Computed values

unsupported 8-cation-layer HfO2 (112) slab cleaved from the tetragonal P42/nmc phase, indexed with a = 3.6 Å, b = 3.6 Å, c = 5.2 Å, 1 × (O → 2 F) per 36 Å² surface cell on each side
functional: HSE06 on r2SCAN+rVV10 geometries
remark: not checked against measurements; it may have no barrier to the lower form; only metastable; the k-mesh can miss a band edge
electron affinity (from the bulk band edge, mean of both faces): 3.69 eV

VN (space group P-6m2), dissolved Co, rich limits set by the pure elements or spontaneous vacancies, ignoring other compounds
functional: r²SCAN
remark: this method missed its lab check
equilibrium activation energy of diffusion by V vacancies, from its most stable site (V-rich): 6.58 eV
equilibrium activation energy of diffusion by V vacancies, from its most stable site (N-rich): 3.87 eV

IrSi (space group Pnma), free-standing 0.42 nm thick (101) film, 6 atomic layers, both faces Ir-terminated and cut 0.21 Å above the next Si layer
functional: r²SCAN
remark: partly reconstructed from the ideal cut
relaxed interlayer spacing (layers 1 and 2 from the top, negative as they have swapped): -0.581 Å
relaxed interlayer spacing (layers 2 and 3 from the top): 0.434 Å
relaxed interlayer spacing (layers 3 and 4 from the top): 1.922 Å

hydroxylated m-ZrO2(-111) with 4.5 bridging OH groups per nm², reaction O-H* + MoO2Cl2 → O-MoO2Cl* + HCl (first ligand exchange), periodic surface cell, 1.33 nm²
functional: rev-vdW-DF2//r2SCAN+rVV10
remark: r2SCAN+rVV10 missed its lab check on barriers
activation barrier (from the adsorbed state): 0.45 eV
transition-state energy (relative to the separated reactants): -1.69 eV
reverse barrier (from the adsorbed products): 0.33 eV
overall barrier (largest rise from any state to a later one, desorption included): 0.47 eV

AlMo3 (space group Pm-3n), off-center O_Mo
functional: r²SCAN
remark: another form has nearly the same energy
relaxation volume (216-site supercell): -1.0 Å³
distance from the defect atom to the nearest Al atom: 1.82 Å
displacement of the O defect atom from the center of its site: 1.29 Å

bare C54 TiSi2(001) surface, inhibitor layer of acetylacetone (enol) (bound by Hacac → C5H7O2* + H*), simulation cell cross-section 1.57 nm²
functional: rev-vdW-DF2//r2SCAN+rVV10
remark: r2SCAN+rVV10 missed its lab check on layers' densities and losses; the slab has a lower form
saturation coverage (until sites run out or further molecules gain over 1.7 eV less than the first): 2.6 molecules per nm²

NiAl (space group Pm-3m), free-standing 1.29 nm diameter [100] nanowire, 32 atoms per repeat, as Al16Ni16
functional: PBEsol on rescaled r2SCAN geometries
density of states at the Fermi level: 0.493 states/(eV atom)

loss of a C atom from CNH2* to the Ru(0001) surface, leaving NH2* + C*
functional: rev-vdW-DF2
remark: not checked against measurements
reaction energy (each species adsorbed separately): -0.10 eV

Rh adatom on Cu(100), unreacted with the surface
functional: r2SCAN+rVV10
remark: this method missed its lab check
binding energy against the free atom (positive if bound): 4.10 eV

Ag single atom + V_S(top) in free-standing 1H-TaS2 monolayer, in its adsorbed configuration, reached from the upper face
functional: rev-vdW-DF2
Bader charge of Ag: -0.11 e
Hirshfeld moment of Ag: 0.00 μB
net spin moment: 0 μB
shortest Ag-Ta distance: 2.86 Å

Ga2O3 with an amorphous structure, Ga atom (neighbours O at 1.84, 1.85 and 1.87 Å; nearest metal Ga at 2.73 Å; 1.8 Å from the defect) with the most spin in its sphere at an O vacancy holding one H (charge 0; as H on metal; the missing O was bonded to 3 Ga; nearest metals Ga at 1.7 Å, Ga at 1.8 Å, Ga at 1.9 Å, Ga at 3.3 Å and Ga at 3.3 Å)
functional: r²SCAN
remark: not checked against measurements; a learned potential made the glass; this method's Ga and In couplings were 30 to 70% too small in two measured radicals; the isotropic part lacks core polarization; this form is never the stable one in HSE06
isotropic ⁶⁹Ga hyperfine coupling: 2843 MHz
principal ⁶⁹Ga hyperfine value (smallest in size): 2765 MHz
principal ⁶⁹Ga hyperfine value (middle in size): 2768 MHz
principal ⁶⁹Ga hyperfine value (largest in size): 2995 MHz

amorphous SiO2 with a methylated surface, used as a model of SiOCH, having 2.8 Si-CH3 and 1.4 OH per square nanometer, bis(ethylcyclopentadienyl)ruthenium adsorbed on a full inhibitor layer of bis(dimethylamino)dimethylsilane (bound by SiMe2(NMe2)2 + H* → SiC4H12N* + C2H7N; 0.7 per nm²), simulation cell cross-section 1.45 nm²
functional: transition-state theory on optB88-vdW//r2SCAN+rVV10
remark: not checked against measurements; one patch of a glass that a learned potential made; the slab may have a lower form; with estimated vibrations
Arrhenius activation energy of molecular desorption (250 °C): 0.91 eV
log10 of the rate constant of molecular desorption in s⁻¹ (150 °C): 7.3
log10 of the rate constant of molecular desorption in s⁻¹ (250 °C): 9.4
log10 of the rate constant of molecular desorption in s⁻¹ (350 °C): 10.8